With DFT-r2SCAN, we obtain for CN₂Ni (P6₃/mmc) a number of electrons in occupied 3d states per Ni atom of 8.4, a band center ε_3d − E_VBM of occupied Ni states of -2.12 eV, a number of electrons in occupied 2p states per C atom of 1.9, a band center ε_2p − E_VBM of occupied C states of -6.08 eV, a number of electrons in occupied 2p states per N atom of 4.0 and a band center ε_2p − E_VBM of occupied N states of -5.14 eV. Calculations on sodium silver lead fluoride (Na₂AgPbF₆) (R3) with DFT-r2SCAN yield a real relative permittivity (n² − k²) at 633 nm of 0.83 and an imaginary part of the dielectric function at 633 nm of 0.21. Calculations on strontium lanthanum oxide (Sr₂La₂O₅) (Cmce) with DFT-r2SCAN yield an elastic stiffness constant C44 of 61.9 GPa, an elastic stiffness constant C55 of 52.1 GPa and an elastic stiffness constant C66 of 18.8 GPa. With DFT-r2SCAN, we obtain for B₂H₆MgO₇ (P4₂/n) an elastic stiffness constant C11 of 91.3 GPa, an elastic stiffness constant C12 of 48.5 GPa, an elastic stiffness constant C13 of 24.8 GPa, an elastic stiffness constant C33 of 132 GPa, an elastic stiffness constant C44 of 39.4 GPa and an elastic stiffness constant C66 of 63.1 GPa.